Task: estimate the r2SCAN meta-GGA result for the (Y_Al + H_i) complex in corundum (aluminum oxide) (charge +1, C1 symmetry, local vibrational mode: the 3rd highest of 3, a bend or wag of H across its bond to O) (remark: its lab check passed, but had no case like this; may lie within the host's longitudinal optical band).
Answer: ω_harm 912 cm⁻¹

Task: estimate the rev-vdW-DF2 result for the band of the rock of CH3 bonded to Si (mixed with the wag of SiH2 bonded to C and Ge; the higher in wavenumber of 2 such; 2 modes per cell) at the reacting site after the step SiH3CH3(g) → SiH2CH3* + H* (at the two atoms of one dimer (bare Ge and bare Ge)) on otherwise H-terminated Si(001)-2×1 (cell area 2.4 nm²) (remark: the product may have lower forms).
Answer: intensity-weighted harmonic frequency ΣI_iω_i/ΣI_i 838 cm⁻¹

Q: What does HSE06 at r2SCAN's lattice give for N on O's site in Si2N2O (Cmc21) (charge -1, Cs symmetry, local vibrational mode: the highest of 2, an asymmetric Si-N-Si stretch) (remark: its lab check passed, but had no case like this)?
A: The ω_harm is 1335 cm⁻¹.

Q: What does ωB97X-D3(BJ) give for gaseous VBr2⁻ (quintet, anion of: vanadium dibromide)?
A: The ω_1 (harmonic, 4 modes in ascending order) is 38 cm⁻¹, the ω_2 (harmonic, 4 modes in ascending order) is 63 cm⁻¹, the ω_3 (harmonic, 4 modes in ascending order) is 161 cm⁻¹ and the ω_4 (harmonic, 4 modes in ascending order) is 305 cm⁻¹.

Task: estimate the PBEsol at r2SCAN's lattice result for the (C_Si + Ti_Si) complex in beta-silicon nitride (No. 176) (charge +1, C1 symmetry, local vibrational mode: the 2nd highest of 2).
Answer: ω_harm 1274 cm⁻¹

Task: estimate the DFT (PBEsol) result for the band of the Hf-N stretch of NH bonded to Hf and N (mixed with the skeletal bend at NH bonded to Hf and N; one mode per cell) at the reacting site after the step O-HfCl3* + N2H4 → O-HfCl2(NHNH2)* + HCl (earlier: HfCl4 binds at O-H and loses Cl as HCl) on OH-terminated α-cristobalite SiO2(101) with 4.9 single Si-OH groups per nm² (cell area 1.6 nm²) (remark: such values missed their lab check in r2SCAN+rVV10; the product may have lower forms).
Answer: harmonic vibrational wavenumber ν̃ 539 cm⁻¹

Task: estimate the PBEsol at r2SCAN's lattice result for the (Sr_Zr + H_i) complex in monoclinic zirconium dioxide (charge -1, C1 symmetry, local vibrational mode: the highest of 2, mainly a stretch of O-H) (remark: the structure may be metastable in r2SCAN; rough, as the stretch pulls hard on its neighbours).
Answer: ω_harm 3189 cm⁻¹

Q: What does ωB97X-D3(BJ) give for gaseous ScOCl⁺ (doublet, cation of: chlorooxoscandium)?
A: The ω_1 (harmonic, 3 modes in ascending order) is 116 cm⁻¹, the ω_2 (harmonic, 3 modes in ascending order) is 524 cm⁻¹ and the ω_3 (harmonic, 3 modes in ascending order) is 743 cm⁻¹.

Q: What does PBEsol at r2SCAN's lattice give for Si on Ga's site next to interstitial N in wurtzite GaN (P63mc) (charge 0, Cs symmetry, local vibrational mode: the highest of 11)?
A: The ω_harm is 1145 cm⁻¹.

Task: estimate the DFT (PBEsol) result for the band of the up-and-down vibration of H bonded to three Mo (mixed with the in-plane vibration of H bonded to three Mo; one mode per cell) at the reacting site before the step Cl* + H* → HCl (earlier: HCl dissociates at a bond to H) on clean Mo(110) (cell area 1.1 nm²) (remark: such values missed their lab check in r2SCAN+rVV10).
Answer: harmonic vibrational wavenumber ν̃ 1130 cm⁻¹

Task: estimate the r2SCAN meta-GGA result for the (F_O + H_i) complex in tetragonal zirconium orthosilicate (No. 141) (charge -1, C1 symmetry, local vibrational mode: the 4th highest of 4, in a phonon gap) (remark: its lab check passed, but had no case like this; a nearby empty level may soften the modes too much).
Answer: ω_harm 782 cm⁻¹

Q: What does r2SCAN meta-GGA give for the (N_i + O_i) complex in 4H-silicon carbide (4H polytype, charge -1, Cs symmetry, local vibrational mode: the 5th highest of 5, in a phonon gap) (remark: its lab check passed, but had no case like this)?
A: The ω_harm is 689 cm⁻¹, the ν̃_harm (¹⁴N → ¹⁵N at the defect's N) is 687 cm⁻¹ and the ¹⁸O-labelled mode wavenumber in the harmonic approximation (label replacing the ¹⁶O of the defect) is 687 cm⁻¹.

Task: estimate the PBEsol at r2SCAN's lattice result for the (N_O + Sr_Hf) complex in monoclinic HZO (No. 7) (polar orthorhombic phase, Hf and Zr in alternate (001) planes, charge 0, at a 3-fold site of O, C1 symmetry, local vibrational mode: the only one, mainly a stretch of O-N) (remark: its lab check passed, but had no case like this).
Answer: ω_harm 1019 cm⁻¹

Q: What does r2SCAN+rVV10 give for a gain peak (mostly the Ge-H stretch of GeH3 bonded to Si) in the infrared difference spectrum (after less before, reacting groups only, field normal to the surface, 20 cm-1 line width) of the step GeH4(g) → GeH3* + H* (at the two atoms of one dimer (bare Si and bare Si)) on clean Si0.25Ge0.75(001)-2×1 (cell area 2.5 nm²) (remark: the product may have lower forms)?
A: The harmonic vibrational wavenumber ν̃ is 2134 cm⁻¹.

Q: What does RPBE give for the (Cl_S + H_i) complex in 2H-molybdenum disulphide (No. 194) (2H polytype, at the measured lattice, charge 0, Cs symmetry, local vibrational mode: the highest of 5, mainly a stretch of Mo-H)?
A: The ω_harm is 2082 cm⁻¹.

Task: estimate the DFT (PBEsol) result for the band of the N-C stretch of CH3 bonded to N (mixed with the C-C stretch of CH3 bonded to C; skeletal bend at Hf bonded to Ge and three N; the lower in wavenumber of 2 such; 3 modes per cell) at the reacting site after the step Ge-H* + Hf(NEtMe)4 → Ge-Hf(NEtMe)3* + HNEtMe on Ge(100)-(2×1), with one H on each dimer atom (1.3 nm² cell) (remark: the product may have lower forms).
Answer: intensity-weighted harmonic frequency ΣI_iω_i/ΣI_i 1004 cm⁻¹

Q: What does ωB97X-D3(BJ) give for gaseous Pt(CO) (name: carbonylplatinum)?
A: The ω_1 (harmonic, 4 modes in ascending order) is 400 cm⁻¹, the ω_2 (harmonic, 4 modes in ascending order) is 401 cm⁻¹, the ω_3 (harmonic, 4 modes in ascending order) is 569 cm⁻¹ and the ω_4 (harmonic, 4 modes in ascending order) is 2160 cm⁻¹.

Q: What does DFT (PBEsol) give for the band of the symmetric C-H stretch of CH3 bonded to N (one mode per cell) at the reacting site after the step SiMe3(NMe2) → SiMe3* + NMe2* on bare m-HfO2(-111) (cell area 1.3 nm²) (remark: such values missed their lab check in r2SCAN+rVV10; the product may have lower forms)?
A: The harmonic vibrational wavenumber ν̃ is 2886 cm⁻¹.